DFT results

## a free-standing (010) film of 6 cation layers cut from monoclinic (P21/c) HfO2, with 4 H2O taken up on each face per 26 Å² cell
HSE06 on r2SCAN+rVV10 geometries results
remark: not checked against measurements; some molecules are loosely bound and turn easily; sensitive to the arrangement of H
magnitude of the vacuum-level offset between the two faces: 0.00 eV
IE shift vs. bare film (from bulk Ev, avg. of both faces): -2.65 eV

## slab model of the monoclinic ZrO2 (-101) surface (P21/c, free-standing, 8 cation layers), HF uptake: 1 per 35 Å² per face
r2SCAN+rVV10 results
remark: not checked against measurements; sensitive to the arrangement of H
magnitude of the vacuum-level offset between the two faces: 0.00 eV
IE shift vs. bare film (from bulk Ev, avg. of both faces): 0.95 eV

## slab model of the monoclinic Hf0.5Zr0.5O2 (111) surface (P21/c, free-standing, 5 cation layers), Hf/Zr in alternate layers, double-sided adsorption, 3 HCl per side, cell area 49 Å²
r2SCAN+rVV10 results
remark: not checked against measurements; sensitive to the arrangement of H
magnitude of the vacuum-level offset between the two faces: 0.85 eV
IE shift vs. bare film (from bulk Ev, avg. of both faces): 1.39 eV